First-principles data

PBEsol predicts that Cd4Sn4SeS5Te2 [I4mm] (remark: doubtful: the cell and its end members may not have kept one structure) has a mixing energy relative to Cd$_{2}$Sn$_{2}$Se$_{3}$Te and Cd$_{2}$Sn$_{2}$S$_{3}$Te in the P4mm structure of 6.007 meV atom⁻¹.